DFT results

PBEsol ΔSCF on HSE06 geometries gives an O atom (bonded to 4 Al at 1.88 to 2.17 Å; 2.4 Å from the defect's centre; 3.2 Å into the amorphous Al2O3 from the interface at the N face (000-1) of Al0.25Ga0.75N) at an O vacancy (charge 0; 1.7 Å into the amorphous Al2O3 from the interface at the N face (000-1) of Al0.25Ga0.75N) in a stack of Al2O3/Al0.25Ga0.75N(0001) (remark: atoms' shifts narrowly missed their lab check; one small model of the interface; the glass has partly ordered; atoms move off their sites; a bond of the stack has broken) an O 1s core-electron binding energy shift (ΔCEBE), zeroed at the interior average of the amorphous Al2O3 film without the defect of 1.27 eV, an O 1s binding energy shift due to initial-state effects, relative to the line averaged over the interior of the amorphous Al2O3 before the defect is introduced of 1.49 eV and an O 1s final-state shift, referenced to the mean peak position in the interior of the pristine amorphous Al2O3 of -0.22 eV.